First-principles data

An O atom (neighbours Zn at 1.92 Å (which has 4 O), In at 2.12 Å (6 O), Zn at 2.16 Å (5 O), In at 2.16 Å (5 O)) in amorphous InGaZnO_x (In/Ga/Zn molar ratio 5/1/6) (pristine, quenched model 7, 1 eV broadening, energies calibrated against the measured ZnO peak) was studied in LAK with a full core hole on r2SCAN geometries (remark: not checked against measurements; a learned potential made the glass), where its O K-edge absorption cross section at the 1st of 3 peaks equals 0.78 Mb, its O K-edge XAS intensity at the top of peak 2 of 3 (as a cross section) equals 0.77 Mb and its maximum cross-section of the 3rd of 3 peaks in the O K-edge absorption spectrum equals 0.40 Mb. Within r2SCAN+rVV10, the band of the bend of OH bonded to two La (the highest in wavenumber of 3 such; one mode per cell) at the reacting site before the step O-H* + HfCl4 → O-HfCl3* + HCl on hydroxylated hexagonal La2O3(0001) with 10.0 × 10¹⁴ OH per cm² (1.2 nm² surface cell) (remark: not checked against measurements; one of several forms of this termination) is found to have an infrared band strength per cell for out-of-plane polarisation of 1.8 km/mol. Within r2SCAN+rVV10, a freestanding (101)-oriented tetragonal ZrO2 (P42/nmc) thin film with a thickness of 6 cation layers ((hkl) relative to a 3.6 Å × 3.6 Å × 5.2 Å cell, 1 × 2 in-plane supercell, adsorbate-free, 1 Si on Zr sites per 91 Å² cell, dopants in the slab's central layers) (remark: not checked against measurements) is found to have a silicon doping energy ΔE for film + SiO2 (α-cristobalite) → doped film + ZrO2 (monoclinic) of 0.836 eV per Si and an absolute difference in vacuum-level step between the doped and undoped films of 0.02 eV. Within HSE06 on r2SCAN geometries, an O atom (bonded to 2 In and 2 Zn; 3.02 Å from the defect) at an O vacancy (charge 0; the missing O was bonded to 2 In and 2 Zn; nearest metals In at 1.7 Å, Zn at 2.1 Å, Zn at 2.4 Å, In at 2.6 Å and Zn at 3.2 Å) in amorphous In-Zn oxide (In:Zn = 1:2) (remark: such values missed their lab check; a learned potential made the glass; it may ionize in a larger cell; the sign means little, as η is near 1) is found to have a ¹⁷O C_Q of -2.45 MHz. Within rev-vdW-DF2//r2SCAN+rVV10, the β-Si3N4(10-10) surface with NH2 and NH densities of 4.5 and 4.5 per nm², after 3.0 HF per nm² were adsorbed (1.32 nm² supercell) is found to have a vacuum level offset between the modified and unmodified surfaces (modified minus unmodified), referenced to the bulk-like region of the slab of 0.06 eV. a bilayer of GaSe-type GaInSe2 (Se-In-Ga-Se from the bottom) on GaSe-type GaInSe2 (Se-Ga-In-Se from the bottom) in AbbA BccB stacking (stacking notation starts at the bottom, capitals mark anions) was studied in optB86b-vdW (remark: not checked against measurements; sensitive to the choice of valence shells), where its vertical separation between the closest atomic planes of neighboring layers equals 3.089 Å. Within harmonic transition-state theory on RPBE//rev-vdW-DF2, the reaction Ru(EtCp)(dmpd)* → Ru(cyclo[C(CH2CH3)CCHCHCH])(dmpd)* + H* on Ru(10-15) precovered with 5.9 O per nm² (1.69 nm² cell, dmpd: 2,4-dimethylpentadienyl) (remark: the layer rearranges into a higher form than its reference, and a lower one may exist; the search may have missed a lower arrangement of the layer; may be too fast, as any rise to the separated fragments isn't counted) is found to have a log10 of the rate constant of the forward reaction in s⁻¹ at 200 °C of 1.8, a log10 of the rate constant of the forward reaction in s⁻¹ at 300 °C of 3.8, a log10 of the rate constant of the forward reaction in s⁻¹ at 400 °C of 5.2 and a base-10 logarithm of the reaction probability per incident gas molecule at 300 °C, if not blocked by the layer of -11.9. Within optB86b-vdW on r2SCAN geometries, vacancy-assisted Na migration in PtAl2 [Fm-3m, #225] (Al-site substitutional–vacancy pair, vacancy also on the Al site) (remark: not checked against measurements) is found to have a vacancy–solute binding energy, positive for attraction of 0.31 eV. Within PBEsol (partly with r2SCAN force constants) + T-matrix and Boltzmann transport, Ca_C in 4H-SiC [P63mc, #186] (4H, h-site C, charge +3, 1 unpaired electron, Ca off-site, no free-carrier scattering, direction-averaged) (remark: the same calculation in r2SCAN missed its lab check on dopants that give free carriers; the defect's scattering is probably a little low; leaves out scattering by the defect's spin or reorientation; may not be converged in the phonon mesh; rough, as it's largely extrapolated to long waves; rough, as its electronic state depends on the k-points) is found to have a phonon thermal conductivity at 300 K and a defect density of 1 × 10²¹ cm⁻³ of 46.1 W/m-K. Within optB86b-vdW on r2SCAN geometries, Ta_i in Ni3Si [Pm-3m, #221] (remark: not checked against measurements; a lower, disordered structure isn't counted; it pushes an atom of Ni off its site) is found to have a heat of solution of Ta from bulk tantalum of 3.66 eV. The reaction Cl* + H* → HCl(g) (recombinative desorption) at two bonded surface atoms (Al-Cl and As-H) on otherwise clean AlAs(110) (1.36 nm² cell) was studied in HSE06-D3(BJ)//r2SCAN+rVV10 (remark: its k-points omit Γ, so the gap may be too wide), where its energy of the slab's lowest unoccupied state relative to the vacuum level after reaction and removal of any gas-phase product equals -3.80 eV. AlF adsorbed on Rh(100) was studied in detailed balance with unit sticking on r2SCAN+rVV10//rev-vdW-DF2 (remark: the same calculation in rev-vdW-DF2 missed its lab check on binding energies), where its desorption rate constant at 200 °C, log10(k/s⁻¹) equals -28.2, its desorption rate constant at 300 °C, log10(k/s⁻¹) equals -20.5 and its desorption rate constant at 400 °C, log10(k/s⁻¹) equals -15.2. Within r²SCAN, the 14 O atoms (those within 4 Å of the defect) at an O vacancy holding one H (charge -1; as H on metal; the missing O was bonded to 4 In; nearest metals In at 2.0 Å, In at 2.2 Å, In at 2.3 Å, In at 2.4 Å and Zn at 3.3 Å) in non-crystalline In-Zn oxide of metal composition In:Zn = 5:1 (remark: not checked against measurements; a learned potential made the glass; it may ionize in a larger cell; metals trap two of the electrons, and in HSE06 such forms are almost never as stable as charge +1; without the cell's charged background, about 0.2 eV higher per unit of positive charge) is found to have an initial-state ⟨E_B(defect) − E_B(no defect)⟩ for the O 1s level of the same atoms of -0.01 eV. Within RPBE on r2SCAN+rVV10 geometries, Pb single atom on a free-standing 1H-WS2 monolayer with a single O-for-S substitution in the top S layer (remark: the same calculation in r2SCAN+rVV10 missed its lab check) is found to have a −ΔE_ads at the most stable site, relative to the free atom of 0.31 eV, a relative energy of the permeation transition state (reference: isolated atom) of 8.36 eV, a ΔE at the most stable site, relative to an adatom on the defect-free sheet of 0.12 eV and an E_TS for penetration vs. adatom on the pristine sheet of 8.79 eV. A Ga atom (bonded to 4 O; 3.10 Å from the defect) at an O vacancy holding two H (charge +2; as one H on metal and a hydroxyl; the missing O was bonded to 2 Ga and 1 Zn; nearest metals Zn at 1.7 Å, Ga at 1.8 Å, Ga at 3.1 Å, Ga at 3.3 Å and Ga at 3.3 Å) in amorphous Ga-Zn oxide (Ga:Zn = 2:1) was studied in r²SCAN (remark: such values missed their lab check; a learned potential made the glass; includes a lasting rearrangement of the glass), where its ⁷¹Ga quadrupole coupling constant (C_Q) equals 18.8 MHz and its asymmetry parameter η of the electric field gradient tensor equals 0.68. Within r2SCAN ΔSCF, the (Ti_Hf–N_O) defect complex in HfZrO4 [Pc, #7] (polar orthorhombic phase, Hf and Zr in alternate (001) planes, charge +3, on the O site with 2 Hf at 2.04 to 2.13 Å and 1 Zr at 2.17 Å, atom: Ti with 6 O at 1.91 to 2.23 Å and 1 N at 1.98 Å, part of the defect) (remark: such values missed their lab check, which had only other elements) is found to have a Ti 2p core-level binding energy shift relative to substitutional Ti on the Hf site in charge state 0 of -0.13 eV, an initial-state component of the Ti 2p XPS chemical shift, referenced to titanium substituting for hafnium in the 0 charge state of -0.25 eV and a Ti 2p XPS shift due to final-state effects (referenced to titanium substituting for hafnium in the 0 charge state) of 0.12 eV.